Calculated properties

| crystal | symmetry | method | remark | result | observed |
|---|---|---|---|---|---|
| Sc₅Rh₆Au | No. 71 | r2SCAN | metallic, and in good metals electrons carry most of the heat | bulk over shear modulus 2.80; longitudinal sound speed 5.13 km/s; transverse sound speed 2.52 km/s; mean sound speed 2.83 km/s; Debye temperature 333 K; minimum lattice thermal conductivity 0.88 W/(m K) | - |
| NaNdSiS₄ | No. 11 | r2SCAN shifted to the HSE06 gap | 4f levels left out | onset of direct absorption at 1 per μm 3.59 eV; calculated onset above band gap 0.30 eV; onset of direct absorption at 10 per μm 4.27 eV; direct absorption at 589 nm 0.00 per μm; efficiency of an ideal solar cell 0.5 μm thick by direct absorption 0.7 % | - |
| K₅O₂I | No. 63 | r2SCAN+rVV10 | - | quadrupole coupling size (I) 31.0 MHz; highest NQR line (I) 9.15 MHz | - |
| Hf₂SnC MAX phase | - | r2SCAN | - | reflectance (450 nm) 49 %; reflectance (550 nm) 46 %; reflectance (633 nm) 47 %; reflectance (650 nm) 47 % | - |
| TiF₄ | No. 14 | r2SCAN+rVV10 | - | energy above hull 10 meV/atom; cohesive energy 5.34 eV/atom; density 3.35 g/cm³ | TiF4 (Pnma): cohesive energy 5.06 eV per atom (heats of formation), density 2.798 g/cm³ (293.7 K) |
| Zn₄InGaO₇ | No. 194 | r2SCAN shifted to the HSE06 gap | - | onset of direct absorption at 1 per μm 2.84 eV; calculated onset above band gap 0.05 eV; onset of direct absorption at 10 per μm 4.13 eV; direct absorption at 589 nm 0.00 per μm; efficiency of an ideal solar cell 0.5 μm thick by direct absorption 6.3 % | - |
| Y3Rh2Sn7 | Cmmm | r2SCAN | - | resistivity times mean free path along worst axis 40.7 ×10⁻¹⁶ Ω m² | - |
| SrCu4BiP2 | P4/mmm | r2SCAN | - | states at Fermi level with spin-orbit coupling 0.30 per eV per atom | - |